Calculations on the solution-phase reaction H2O + Si(OH)3(CH2OH) → CH3OH + Si(OH)4 (solvent: water) (undissociated molecules at 1 mol/L in pure water, no explicit solvent) with ωB97M-V/SMD//B3LYP-D4 (remark: checked against only a few measurements) yield a Gibbs energy of reaction at 25 °C of -118.3 kJ/mol and an electronic energy of reaction of -108.9 kJ/mol.
Calculations on the solution-phase reaction Si(CH3)3(NHSiH3) + H2O → Si(OH)(CH3)3 + SiH3(NH2) (solvent: water) (undissociated molecules at 1 mol/L in pure water, no explicit solvent) with r²SCAN-D4/SMD//B3LYP-D4 (remark: checked against only a few measurements) yield a Gibbs energy of reaction at 25 °C of -41.7 kJ/mol.
Calculations on the aqueous reaction H3PO4 + [Si(OH)3(OAl(OH)3)]⁻ → Si(OH)3(OP(O)(OH)2) + [Al(OH)4]⁻ (undissociated molecules at 1 mol/L in pure water, no explicit solvent) with r²SCAN-D4/SMD//B3LYP-D4 (remark: checked against only a few measurements) yield a Gibbs energy of reaction at 25 °C of 33.8 kJ/mol.
With ωB97M-V/SMD//B3LYP-D4, we obtain for the solution-phase reaction CH3C(O)OOH + SiH2F(GeH3) → CH3COOH + SiH2F(OGeH3) (solvent: water) (undissociated molecules at 1 mol/L in pure water, no explicit solvent) (remark: checked against only a few measurements) a Gibbs energy of reaction at 25 °C of -468.2 kJ/mol and an electronic energy of reaction of -474.7 kJ/mol.
Calculations on the solution-phase reaction HCl + SiH(SiH3)3 → SiHCl(SiH3)2 + SiH4 (solvent: water) (undissociated molecules at 1 mol/L in pure water, no explicit solvent) with PBE0-D3(BJ)/SMD//B3LYP-D4 (remark: checked against only a few measurements) yield a Gibbs energy of reaction at 25 °C of -60.8 kJ/mol.
With r²SCAN-D4/SMD//B3LYP-D4, we obtain for the solution-phase reaction SiF4 + H2O2 → HF + SiF3(OOH) (solvent: water) (undissociated molecules at 1 mol/L in pure water, no explicit solvent) (remark: checked against only a few measurements; the continuum hydrates HF too weakly) a Gibbs energy of reaction at 25 °C of 53.8 kJ/mol.
Calculations on the aqueous reaction Si(NH2)3(NHSi(OH)3) + H3PO4 → Si(NH2)3(OP(O)(OH)2) + Si(OH)3(NH2) (undissociated molecules at 1 mol/L in pure water, no explicit solvent) with ωB97M-V/SMD//B3LYP-D4 (remark: checked against only a few measurements) yield a Gibbs energy of reaction at 25 °C of -74.1 kJ/mol and an electronic energy of reaction of -75.5 kJ/mol.
With ωB97M-V/SMD//B3LYP-D4, we obtain for the solution-phase reaction H2O2 + SiH4 → H2O + SiH3(OH) (solvent: water) (undissociated molecules at 1 mol/L in pure water, no explicit solvent) (remark: checked against only a few measurements) a Gibbs energy of reaction at 25 °C of -412.6 kJ/mol and an electronic energy of reaction of -430.5 kJ/mol.
With r²SCAN-D4/SMD//B3LYP-D4, we obtain for the solution-phase reaction H2O + Si(OH)3(SiH3) → Si(OH)4 + SiH4 (solvent: water) (undissociated molecules at 1 mol/L in pure water, no explicit solvent) (remark: checked against only a few measurements) a Gibbs energy of reaction at 25 °C of -124.5 kJ/mol.
Calculations on the aqueous reaction HBr + Zn(OH)(OZn(OH)(H2O)2)(H2O)2 → ZnBr(OH)(H2O)2 + Zn(OH)2(H2O)2 (undissociated molecules at 1 mol/L in pure water, no explicit solvent) with ωB97M-V/SMD//B3LYP-D4 (remark: checked against only a few measurements) yield a Gibbs energy of reaction at 25 °C of -69.6 kJ/mol and an electronic energy of reaction of -48.6 kJ/mol.
Calculations on the reaction of SiF2(NHSiH3)2 with H3PO4 in aqueous solution to form SiH3(NH2) and SiF2(NHSiH3)(OP(O)(OH)2) (undissociated molecules at 1 mol/L in pure water, no explicit solvent) with LC-ωPBE-D3(BJ)/SMD//B3LYP-D4 (remark: checked against only a few measurements) yield a Gibbs energy of reaction at 25 °C of -15.2 kJ/mol.
Calculations on the reaction of SiF(NHSiH3)3 with H3PO4 in aqueous solution to form SiH3(NH2) and SiF(NHSiH3)2(OP(O)(OH)2) (undissociated molecules at 1 mol/L in pure water, no explicit solvent) with DLPNO-CCSD(T)/CBS//B3LYP-D4 plus ωB97M-V/SMD solvation (remark: checked against only a few measurements) yield a Gibbs energy of reaction at 25 °C of -29.2 kJ/mol.
Calculations on the aqueous reaction H3PO4 + [BF2(OH)(OSiH3)]⁻ → [P(O)(OH)2(OBF2(OH))]⁻ + SiH3(OH) (undissociated molecules at 1 mol/L in pure water, no explicit solvent) with ωB97M-V/C-PCM//B3LYP-D4 (remark: checked against only a few measurements) yield a Gibbs energy of reaction at 25 °C of -26.8 kJ/mol.
With PBE0-D3(BJ)/SMD//B3LYP-D4, we obtain for the solution-phase reaction HF + Si(SiH3)2(OSiH3)2 → SiF(SiH3)(OSiH3)2 + SiH4 (solvent: water) (undissociated molecules at 1 mol/L in pure water, no explicit solvent) (remark: checked against only a few measurements; the continuum hydrates HF too weakly) a Gibbs energy of reaction at 25 °C of -139.7 kJ/mol.
Calculations on the aqueous reaction H2O + H16OSi10 (SMILES O[SiH]1[SiH]2[SiH2][SiH]3[SiH2][SiH]([SiH2]2)[SiH2][SiH]1[SiH2]3) → H18O2Si10 (SMILES O[SiH](O)[SiH]1[SiH2][SiH]2[SiH2][SiH2][SiH2][SiH]([SiH2]2)[SiH2]1) (undissociated molecules at 1 mol/L in pure water, no explicit solvent) with PBE0-D3(BJ)/SMD//B3LYP-D4 (remark: checked against only a few measurements) yield a Gibbs energy of reaction at 25 °C of -39.6 kJ/mol.
With LC-ωPBE-D3(BJ)/SMD//B3LYP-D4, we obtain for the solution-phase reaction H2O2 + GeF(OH)2(SiH3) → H2O + GeF(OH)2(OSiH3) (solvent: water) (undissociated molecules at 1 mol/L in pure water, no explicit solvent) (remark: checked against only a few measurements) a Gibbs energy of reaction at 25 °C of -428.2 kJ/mol.
Calculations on the transformation of H3PO4 + SiH(OSiH3)3 into P(O)(OH)2(OSiH(OSiH3)2) + SiH3(OH) with H2O as the solvent (undissociated molecules at 1 mol/L in pure water, no explicit solvent) with ωB97M-V/SMD//B3LYP-D4 (remark: checked against only a few measurements) yield a Gibbs energy of reaction at 25 °C of 12.5 kJ/mol and an electronic energy of reaction of 0.1 kJ/mol.
With r²SCAN-D4/SMD//B3LYP-D4, we obtain for HF + Sn(OH)3(OSn(OH)3) → SnF(OH)3 + Sn(OH)4 (in water) (undissociated molecules at 1 mol/L in pure water, no explicit solvent) (remark: checked against only a few measurements; the continuum hydrates HF too weakly) a Gibbs energy of reaction at 25 °C of -37.4 kJ/mol.
With PBE0-D3(BJ)/SMD//B3LYP-D4, we obtain for the aqueous reaction HF + Si(OH)3(N(SiH3)2) → SiF(OH)3 + SiH3(NHSiH3) (undissociated molecules at 1 mol/L in pure water, no explicit solvent) (remark: checked against only a few measurements; the continuum hydrates HF too weakly) a Gibbs energy of reaction at 25 °C of -70.1 kJ/mol.
Calculations on the reaction of H3PO4 with Ge(OH)4 in aqueous solution to form H2O and P(O)(OH)2(OGe(OH)3) (undissociated molecules at 1 mol/L in pure water, no explicit solvent) with DLPNO-CCSD(T)/CBS//B3LYP-D4 plus ωB97M-V/SMD solvation (remark: checked against only a few measurements) yield a Gibbs energy of reaction at 25 °C of 6.2 kJ/mol.
Calculations on the aqueous reaction [BF4]⁻ + H2O → HF + [BF3(OH)]⁻ (undissociated molecules at 1 mol/L in pure water, no explicit solvent) with r²SCAN-D4/SMD//B3LYP-D4 (remark: ωB97M-V favors borates' fluorination far too much, to judge by measurements; the continuum hydrates HF too weakly) yield a Gibbs energy of reaction at 25 °C of 52.0 kJ/mol.
Calculations on the aqueous transformation of the reactants HF and In(OH)2(OGa(OH)2(H2O))(H2O) into the products GaF(OH)2(H2O) and In(OH)3(H2O) (undissociated molecules at 1 mol/L in pure water, no explicit solvent) with LC-ωPBE-D3(BJ)/SMD//B3LYP-D4 (remark: checked against only a few measurements; the continuum hydrates HF too weakly) yield a Gibbs energy of reaction at 25 °C of -7.9 kJ/mol.
Calculations on the solution-phase reaction NH2OH + Si(OH)3(OSiH3) → Si(OH)3(ONH2) + SiH3(OH) (solvent: water) (undissociated molecules at 1 mol/L in pure water, no explicit solvent) with LC-ωPBE-D3(BJ)/SMD//B3LYP-D4 (remark: checked against only a few measurements) yield a Gibbs energy of reaction at 25 °C of 22.3 kJ/mol.
With ωB97M-V/SMD//B3LYP-D4, we obtain for the aqueous reaction Si(OH)2(CH3)(OSi(OH)3) + H3PO4 → Si(OH)2(CH3)(OP(O)(OH)2) + Si(OH)4 (undissociated molecules at 1 mol/L in pure water, no explicit solvent) (remark: checked against only a few measurements) a Gibbs energy of reaction at 25 °C of 4.6 kJ/mol and an electronic energy of reaction of 4.4 kJ/mol.